[r2SCAN+rVV10] rock-salt potassium fluoride: mass density = 2.63 g/cc, E_hull (compound itself excluded from the hull) = -562 meV per atom, crystal binding energy relative to isolated atoms = 3.86 eV atom⁻¹; vs observed: density 2.48 g/cm³ (carobbiite), cohesive energy 3.8 eV per atom (from formation heats)
[r2SCAN] GaGe₂Mg₆ (Immm, No. 71), (013) surface plane (remark: on (013), next to Ga and Mg): dissociative adsorption barrier of gas-phase H₂ (r2SCAN) = 0.731 eV, r2SCAN saddle-point energy for H₂ dissociation = 0.73 eV
[r2SCAN] Zr6PtSb2 (P-62m): mass density = 8.26 g/cc, E_hull (compound itself excluded from the hull) = -46 meV per atom, crystal binding energy relative to isolated atoms = 5.81 eV atom⁻¹, N(EF) = 0.65 per eV per atom
[DD-r2SCANH with spin-orbit coupling] Ag₂BaS₄Sn (I222, No. 23): calculated band gap Eg = 1.71 eV; vs observed: band gap 1.88 eV (orthorhombic, single crystal)
[r2SCAN+rVV10] double perovskite Ba₂NbO₆Sc (Fm3̄m, No. 225): mass density = 6.10 g/cc, E_hull (compound itself excluded from the hull) = -93 meV per atom, crystal binding energy relative to isolated atoms = 6.75 eV atom⁻¹
[r2SCAN+rVV10] n = 3 Ruddlesden-Popper Ca₄O₁₀Ti₃: elastic shear modulus = 90 GPa, Young's modulus = 229 GPa
[r2SCAN] HfIr₄Sc₃ (P4/mmm, No. 123): mean atomic volume = 16.9 Å3/atom
[r2SCAN] Hf₃O₈Zr (P1̄, No. 2): E_f = -3.79 eV atom⁻¹
[the study of doping limits (r2SCAN+rVV10, against HSE06's band edges)] LiGe3SbTe5 (R3m): p-type pinning level E_pin − E_VBM = 0.21 eV, n-type doping limit below the conduction band minimum = 0.953 eV
[r2SCAN] Lu₃Ga₅O₁₂ (lutetium gallium garnet) (Ia3̄d, No. 230): net magnetization = 0.00 μB per atom
[r2SCAN] Na2Zn3 (Immm), face: (0 0 1), rich: Na: surface energy of the most stable (001) termination in the Na-rich limit = 0.33 J/m^2
[r2SCAN] Ca5Al5Sn (P-6m2): bulk modulus B0 = 46 GPa
[r2SCAN+rVV10] Al₃LaO₇Sr (Cmm2, No. 35): mass density = 4.31 g/cc, E_hull (compound itself excluded from the hull) = 15 meV per atom, crystal binding energy relative to isolated atoms = 6.60 eV atom⁻¹
[r2SCANh] IMg₁₆S₁₅ (I4̄3m, No. 217): mass density = 2.22 g/cc, E_hull (compound itself excluded from the hull) = 94 meV per atom
[r2SCAN] GdO₂Y (P6₃/mmc, No. 194), fluorine at an interstitial site (Fᵢ) (remark: with one O atom pushed out of its site, with the framework broken): F–host binding energy for a single guest atom = 5.47 eV
[r2SCAN] Hf4TiN5 (C2/m): E_f = -1.89 eV atom⁻¹
[r2SCAN, against HSE06's band edges] Cd2V2O7 (P-1), Si on V's site: donor ionization energy = 2.62 eV
[r2SCAN] O₈Ta₂TiZn (P2, No. 3), (111) surface plane: specific surface energy = 1.22 J/m^2
[r2SCAN] CaSiSr (Pnma, No. 62), (001) surface plane: non-dissociative H₂ adsorption energy with the r2SCAN functional = -0.08 eV
[r2SCAN+rVV10] NbF₄ (niobium tetrafluoride) (I4/mmm, No. 139): exfoliation energy per unit area = 27.9 meV/Å^2, exfoliation energy E_exf (dispersion term omitted) = 14.25 meV/Å^2
[HSE06] B4 magnesium sulfide: calculated band gap Eg = 4.59 eV
[r2SCAN] GeMn₄O₂₄Sb₄Sr₇ (P1, No. 1): E_f = -2.34 eV atom⁻¹
[r2SCAN] Ba₂In₂O₅ (barium indate) (P2₁/c, No. 14): E_f = -2.13 eV atom⁻¹
[r2SCAN+rVV10] Cd4BeTe5 (I-4) (remark: no self-trapped carrier was found): self-trapping energy for holes = 0.00 eV